- B2 ErZn: r²SCAN interband imaginary permittivity ε″ at 3 eV 14, interband imaginary permittivity ε″ at 5 eV 5.4
- Mg3Ni2Si4 (space group C2/m, No. 12): r²SCAN single-crystal elastic constant C11 137 GPa, single-crystal elastic constant C12 86.5 GPa, single-crystal elastic constant C13 71.6 GPa, single-crystal elastic constant C22 155 GPa, single-crystal elastic constant C23 83.9 GPa, single-crystal elastic constant C33 131 GPa
- Ta2Nb3C4 (space group C2/m): r²SCAN mean Bader atomic volume of tantalum 14.5 Å3, mean Bader atomic volume of niobium 11.9 Å3, mean Bader atomic volume of carbon 11.4 Å3
- C22H24N2O18 (space group P-1, No. 2): r2SCAN+rVV10 V/N 8.7 Å^3/atom
- Y2Au5F21 (space group P2/c, No. 13): r²SCAN principal component of the electric field gradient at the yttrium site -5.97 ×10²¹ V/m², ηQ(Y) 0.27
- CuPd4Se8 (space group R-3m, No. 166): r²SCAN DOS at the Fermi level 0.30 per eV per atom
- SrMnOS (space group Cmc21, No. 36): r²SCAN CBM effective mass 0.94 m₀
- Th2IrAs2 (space group P63/mmc, No. 194), recoil-free γ-ray resonance absorption by iridium-193: r²SCAN δ(Ir) relative to metallic Ir 0.24 mm/s
- SrLaSi2 (space group Cmcm): r²SCAN single-crystal elastic constant C44 28.8 GPa, single-crystal elastic constant C55 62.1 GPa, single-crystal elastic constant C66 39.2 GPa
- Y2Cu4ZnGe3 (space group P-4m2): r²SCAN bandwidth of hyperbolic dispersion 0.00 eV, absorptive part ε2 of the interband dielectric function averaged from 800 to 2500 nm 32
- Sc3Ir4Al8 (space group Fm-3m, No. 225): r²SCAN single-crystal elastic constant C11 240 GPa, single-crystal elastic constant C12 120 GPa, single-crystal elastic constant C44 109 GPa
- SrPdZn4 (space group Pmma, No. 51): r²SCAN 400–700 nm absorption cross section per volume of a sphere in water in the small-particle limit 25 μm²/μm³, 700–1350 nm absorption cross section per volume of a sphere in water in the small-particle limit 3.3 μm²/μm³
- Y4CAsSe2 (space group P2/m, No. 10): r²SCAN real part of the dielectric constant at a wavelength of 633 nm 9.9, imaginary part of the dielectric constant at a wavelength of 633 nm 4.5
- Na3NbSe4 (space group P-43m, No. 215): r2SCAN+rVV10 principal component of the electric field gradient at the sodium site -0.97 ×10²¹ V/m², ηQ(Na) 0.00, magnitude of e²qQ/h at the Na site 2.45 MHz, maximum sodium nuclear quadrupole resonance (NQR) frequency 1.22 MHz, principal component of the electric field gradient at the niobium site 0.00 ×10²¹ V/m², principal component of the electric field gradient at the selenium site 0.90 ×10²¹ V/m²
- SrPdUO6 (space group P-31c, No. 163): HSE theoretical smallest direct gap 3.08 eV, theoretical energy gap including spin-orbit interaction 2.87 eV, theoretical spin-orbit-corrected direct band-gap energy 2.87 eV
- NH4(C2HO4)(C2H2O4)·2H2O (space group P-1, No. 2): r2SCAN+rVV10 E_f -1.01 eV per atom
- SrCu2Al2 (space group P4/nmm, No. 129): r²SCAN 400–700 nm absorption cross section per volume of a sphere in water in the small-particle limit 30 μm²/μm³, 700–1350 nm absorption cross section per volume of a sphere in water in the small-particle limit 4.2 μm²/μm³
- FeCo6Ni (space group Amm2, No. 38): r²SCAN DOS at the Fermi level 0.79 per eV per atom
- Ba2GaAl2 (space group C2/m, No. 12): r²SCAN resistivity–mean free path product along the worst axis 98.2 ×10⁻¹⁶ Ω m²
- Sr2Pb2Cu2RuO8Cl (space group P4/mmm, No. 123): HSE theoretical smallest direct gap 1.41 eV
- Cu3MgCr8Se16 (space group R3m, No. 160): r²SCAN principal component of the electric field gradient at the magnesium site -0.06 ×10²¹ V/m², ηQ(Mg) 0.00, magnitude of e²qQ/h at the Mg site 0.312 MHz, maximum magnesium nuclear quadrupole resonance (NQR) frequency 0.094 MHz
- SrAlRuO6 (space group P312, No. 149): r2SCAN shifted to the HSE06 gap long-wavelength refractive index 2.71, optical permittivity ε_opt 7.37, real refractive index (589 nm) 2.09, zero-frequency electronic birefringence Δn(0) 0.429, Δn(589 nm) 1.125, direct optical absorption onset E_onset at 1 μm⁻¹ 1.36 eV
- C12H12Eu2O16 (space group P-1, No. 2): r2SCAN+rVV10 average partial charge on europium by Bader partitioning 2.23 e, average partial charge on hydrogen by Bader partitioning 0.46 e, average partial charge on carbon by Bader partitioning 0.85 e, average partial charge on oxygen by Bader partitioning -1.26 e
- Y2Cu2Ag (space group Cmmm, No. 65): r²SCAN interband imaginary permittivity ε″ at 3 eV 8.5, interband imaginary permittivity ε″ at 5 eV 6.2